Calculated properties

Q: What does hybrid DFT (HSE06) give for the (110) surface of Pd4Te (P-421c) (7.6 Å film)?
A: The work function is 4.60 eV.

Task: estimate the hybrid DFT (HSE06) result for a (10-10) slab of Ir3Ti4 (thickness ~13 Å, Nb replacing the outermost Ti atoms).
Answer: work function 3.78 eV

Q: What does DFT-PBEsol give for the Va_W× defect in a sheet of WTaS3Se (36-atom host supercell) (remark: doubtful)?
A: The work function is 5.53 eV.

Task: estimate the vdW-DF3-opt2 result for the (10-10) facet of CuNiSr2 (P63/mmc) (thickness t = 10.8 Å).
Answer: work function 3.17 eV

Q: What does hybrid DFT (HSE06) give for the (110) surface of ScPd6Ga2 (C2/m) (7.7 Å film)?
A: The work function is 4.49 eV.

Task: estimate the vdW-DF3-opt2 result for the (100) surface of BaAu2ZnIn (I-4m2) (9.0 Å film).
Answer: work function 3.52 eV

Task: estimate the hybrid DFT (HSE06) result for the (110) facet of ordered TiIn0.5Ga0.5 (P4/mmm) (thickness t = 8.1 Å).
Answer: work function 4.16 eV

Q: What does r²SCAN+SOC give for the (100) surface of Ag8As (I4/mmm) (4.3 Å film)?
A: The work function is 3.96 eV.

Task: estimate the hybrid DFT (HSE06) result for the (10-10) surface of Mg4NiAu2 (R-3m) (5.2 Å film).
Answer: work function 3.71 eV

Q: What does DFT-PBEsol give for the (100) facet of WUC2 (Pnma) (thickness t = 11.2 Å)?
A: The work function is 3.89 eV.

Q: What does DFT-PBEsol give for the (11-20) facet of Ga2Gd (P6/mmm) (thickness t = 8.4 Å)?
A: The work function is 4.23 eV.

Task: estimate the DFT (r2SCAN) result for the (110) surface of TiPd2In (Fm-3m) (6.7 Å film).
Answer: work function 4.31 eV

Q: What does hybrid DFT (HSE06) give for the (110) facet of InZnCaBa (F-43m) (thickness t = 8.3 Å)?
A: The work function is 2.98 eV.

Q: What does DFT (r2SCAN) give for the (100) facet of La2Sb (P4/nmm) (thickness t = 9.2 Å)?
A: The work function is 2.86 eV.

Q: What does hybrid DFT (HSE06) give for the (100) facet of AlLa3O (Cmcm) (thickness t = 7.6 Å)?
A: The work function is 2.20 eV.

Q: What does HISS give for the (100) facet of FeTi4 (I4/m) (thickness t = 3.5 Å)?
A: The work function is 3.13 eV.

Q: What does DFT (r2SCAN) give for the (110) facet of PtIrSi (F-43m) (thickness t = 8.0 Å)?
A: The work function is 5.13 eV.

Q: What does vdW-DF2 give for the (110) facet of PdPt3W2 (Pmm2) (thickness t = 6.8 Å)?
A: The work function is 5.17 eV.

Task: estimate the DFT-PBEsol result for the (110) facet of GaAgPtMg (F-43m) (thickness t = 11.1 Å).
Answer: work function 4.45 eV

Q: What does DFT-PBEsol give for the (001) surface of IrInO4 (P2/c) (5.3 Å film)?
A: The work function is 5.79 eV.

Q: What does r²SCAN+SOC give for the (0001) facet of Pd2IrMg6 (P-3m1) (thickness t = 8.5 Å)?
A: The work function is 3.04 eV.

As measured, Nb3B2 (P4/mbm) has a work function of 3.37 eV (298 K).
Task: estimate the DFT (r2SCAN) result for the (101) facet of Nb3B2 (P4/mbm) (thickness t = 8.7 Å).
Answer: work function 3.75 eV

Task: estimate the DFT (r2SCAN) result for a (110) slab of Mo4W3Nb4 (approximately 9 Å thick, indexed in the unit cell of the ordered structure).
Answer: work function 4.24 eV

Q: What does mBEEF give for a (010) slab of Y6C2NTe3 (film thickness ca. 11 Å, Miller–Bravais indices {11-20} in the underlying hexagonal lattice)?
A: The work function is 3.25 eV.